Calculated properties

We ran G0W0@r2SCAN on CdInSbTe (No. 160) and found that its computed G0W0 band gap is 0.79 eV.